Computed values

- moganite (SiO2) [C2/c], Al on Si's site, site 8f at 0.17 0.25 0.15: r2SCAN with HSE06 band edges (remark: further charges may be stable) full width at half maximum of the emission band at room temperature for electron capture at charge 0 0.87 eV
- BeAg2GeS4 [I-4], germanium antisite on the sulfur site (Ge_S): r2SCAN with HSE06 band edges zero-phonon energy for hole capture at a centre of charge -1 1.68 eV, structural relaxation energy after a defect of charge -1 captures a hole 0.19 eV, average phonon energy ⟨ħω⟩ for hole trapping at a defect of charge -1 36 meV, lower bound to the Huang-Rhys S factor for hole capture at a centre in charge state -1 5.3, ΔE_b (classical, nonradiative hole capture, q = -1) 2.92 eV, peak emission energy E_em for hole capture at charge -1 (if radiative) 1.49 eV